When TiTa3NbC5 (space group Imm2, #44) is calculated with PET-OMat-S (machine-learned potential), the min. optical phonon freq. at Γ (imag. as negative) is 87.95 cm-1.
We ran LAK on Mg2ZnO3 (space group P-1, #2) and found that its calculated widest band gap in the vicinity of the Fermi level is 3.609 eV and its calculated energy separation between the highest filled and lowest empty states is 3.609 eV.
We ran GGA-PBEsol on neutral antisite indium on the phosphorus sublattice in In3PAs2 (space group I-4m2, #119) (under -1.5% of biaxial strain in the (001) plane, 30-atom cell, from the pure elements) and found that its formation energy is 2.16 eV.
When a (11-20) slab of ThCd2 (space group P6/mmm, #191) (15.1 Å film) is calculated with r2SCAN+SOC, the work function φ is 3.95 eV.
We ran HSE06@PBE on a two-dimensional crystal of GaS (space group P-6m2, #187) (2 layers) and found that its CBM depth below vacuum is 3.56 eV.
We ran GGA-PBEsol on a (010) slab of aragonite-type PbCO3 (10.3 Å film) and found that its average nearest-neighbor distance ⟨dNN⟩ is 1.527 Å, its distance between the top and bottom atomic planes of the slab is 9.797 Å and its shortest interatomic distance is 1.249 Å.
When a (110) slab of PbS (about 8 Å thick, with Sn for the outermost Pb) is calculated with rev-vdW-DF2, the ionization energy is 5.17 eV.
When a two-dimensional crystal of ScGaS3 (space group P3m1, #156) (1 layer) is calculated with HSE, the calculated Eg^dir is 2.012 eV.
When a (11-20) slab of ZnGePAs (space group R3m, #160) (4.0 Å film) is calculated with WC (remark: doubtful: it includes the strain energy of another functional's geometry), the surface energy is 0.49 J m⁻².
We ran DFT-LDA on a sheet of Hf2Sn2Te3SSe4 (remark: doubtful) and found that its work function φ is 5.79 eV.
We ran AM05 on the (100) surface of TiTaGeSi3 (space group C2) (6.3 Å film) and found that its density of states N(E) averaged over approximately EF ± 0.2 eV is 0.573 states/eV per atom.
We ran GGA-PBEsol on a two-dimensional crystal of VSnSe2S2 and found that its average nearest-neighbor distance ⟨dNN⟩ is 2.430 Å, its separation of the outermost nuclei along the surface normal is 3.119 Å, its lattice constant a is 3.407 Å, its cell parameter along the b axis is 6.394 Å, its avg. distance from Se to its 3 NNs is 2.576 Å and its avg. distance from S to its 3 NNs is 2.489 Å.
We ran GGA-PBEsol on Ta3ZrNb2N3 (space group Cm) and found that its V/N is 13.5 Å³ per atom.
We ran GGA-PBEsol on hexagonal Pd2Ge (space group P-62m, #189) and found that its lattice constant a is 6.712 Å, its c-axis length is 3.391 Å, its ρ is 10.75 g/cm3, its average nearest-neighbor distance ⟨dNN⟩ is 2.523 Å and its shortest interatomic distance is 2.473 Å. Experimentally, it has a = 6.712, c = 3.408 Å (Fe2P type) and a density of 10.69 g/cm³ (Fe2P type, X-ray density).
When aluminum replacing germanium in GeSe2 (space group P-3m1, #164) (1 in 9) is calculated with rev-vdW-DF2 (remark: doubtful), the density of states N(E) averaged over approximately EF ± 0.4 eV is 0.389 states/eV per atom.
We ran GGA-PBE on the (010) surface of Y2Sc3AlN6 (space group C2/m) (9.7 Å film) and found that its ionization energy is 2.80 eV.
We ran r²SCAN on a (110) slab of B1 BaSe (9.4 Å film) and found that its ionization energy is 4.13 eV. Measurements on BaSe (cubic, Fm-3m) find an ionisation energy of 4.7 eV (298 K, photoelectric threshold).
We ran r²SCAN on arsenic replacing oxygen (next to 1 Ti) in Ba2SnTiO6 (space group Amm2, #38) (1 in 18) and found that its net magnetic moment of the simulation cell (spin only) is 1 μB and its maximum local spin moment is 0.341 μB.
When oxygen replacing nitrogen in ScHfCN (space group R3m, #160) (14.3% O) is calculated with GGA-PBE, the lattice constant a is 3.251 Å, the c-axis length is 15.94 Å, the avg. dopant–NN distance (6 neighbors) is 2.347 Å and the relative change in volume per atom is 0.037 %.
When β-MgCl2 (space group P-3m1) (under +1% of biaxial strain in the (0001) plane) is calculated with HSE06@PBE, the calculated widest band gap in the vicinity of the Fermi level is 6.556 eV and the calculated energy separation between the highest filled and lowest empty states is 6.556 eV. Experiment gives unstrained MgCl2 (R-3m) a band gap of 9.2 eV.
When a (10-10) slab of wurtzite ZnS (space group P63mc, #186) (6.7 Å film) is calculated with PBE0@PBE, the calculated energy band gap is 4.21 eV. As measured, bulk ZnS (2H, P63mc) has a band gap of 3.91 eV (2 K, gap at Gamma).
When ordered Hf0.125Zr0.875N (space group C2/m, #12) is calculated with r2SCAN+rVV10 (remark: doubtful: it includes the strain energy of another functional's geometry), the formation energy is -2.07 eV per atom.
When Ge2STe (space group Cm) is calculated with MACE-MPA-0 (machine-learned potential), the V/N is 24.8 Å³ per atom.
We ran GGA-PBEsol on a (0001) slab of low quartz (SiO2) (7.3 Å film) and found that its ionization energy is 8.51 eV. Experimentally, SiO2 (amorphous) has an ionisation energy of 9.4 eV.